Computed values

| formula | symmetry | case | functional | remark | result |
|---|---|---|---|---|---|
| metal-insulator-metal structure with Ru(0001) electrodes and an amorphous HfO2 dielectric | - | O atom (bonded to 2 Hf at 1.96 to 2.03 Å with an angle of 112°; 4.9 Å into the amorphous HfO2 from the electrode's outer plane) in a stack | PBEsol ΔSCF on r²SCAN geometries | atoms' shifts narrowly missed their lab check; one small model of the interface; the stack has a lower, rebuilt form; the oxide's binding energies are probably too high | BE(O 1s) from the Fermi level after calibration against a single measured line 529.57 eV |
| Al3Ti | I4/mmm | Ru on Ti's site, D022 structure | r²SCAN | - | ΔV_rel, 256-site supercell -7.4 Å³; minimum interatomic distance between the defect atom and Al 2.66 Å; Bader charge of the Ru defect atom -2.61 e |
| [Ru(C6H12NO4)(H2O)2]²⁺ in aqueous solution | - | octahedral, doublet, ligand bound by 2 alcohol OH, 1 amine N and 1 carboxyl O, protonated at coordinated alcohol O ×2; ligand, in any protonation state: bicinate | ωB97M-V/SMD//B3LYP-D4 with no outer waters | - | WBI of the Ru–O bond to the ligand's carboxyl group 0.55; Wiberg bond order from Ru to the ligand's alcohol OH 0.40; Ru–ligand Wiberg bond order (amine N donor) 0.49; lowest Ru–O(H2O) WBI 0.27; maximum ruthenium–water bond order (Wiberg) 0.30 |
| Ti2InC | P63/mmc | - | r²SCAN + Boltzmann transport | this method missed its lab check | a-axis phonon-limited resistivity at 295 K 8.54 μΩ·cm; electrical resistivity due to phonon scattering at 295 K, current along c 41.9 μΩ·cm; average electrical resistivity over crystal directions at 295 K, phonon scattering only 11.6 μΩ·cm |